Computed values

CsBrF₂ in Pnnm, No. 58 (+0.5% biaxial strain parallel to (010)) was studied in DFT-HSE06, where its theoretical smallest direct gap equals 5.277 eV.

Ga3Al3P4As2 in P3m1 was studied in PET-OMat-S (machine-learned potential) (remark: without LO-TO splitting), where its highest zone-center phonon equals 449 cm⁻¹.

Al₇As₅Sb₂ in R3m, No. 160 (P = 1.5 GPa) was studied in DFT-r2SCAN, where its volume equals 24.2 Å³ per atom.

Within DFT-r2SCAN, Ti2Sn2O7 in C2/m is found to have a formation energy of -2.37 eV per atom.

Within AM05, ordered PbSe₀.₆Te₀.₄ in Immm, No. 71 (P = 1 GPa) is found to have a theoretical band gap of 0.31 eV.

Ga2AlAsSe3 in Cm was studied in TASK, where its electron effective mass equals 0.17 electron masses.

rock-salt ZrN in Fm-3m (+3% biaxial strain in the (111) plane, other dimensions held) was studied in DFT-HSE06, where its density of states within about 0.2 eV of the Fermi level equals 0.294 states/eV per atom and its mean Fermi velocity equals 11.30 10⁵ m/s.

Within AM05, B1 zinc oxide (-1% [001] uniaxial strain) is found to have a lowest optical phonon at the zone centre (negative if imaginary) of 191.2 cm⁻¹.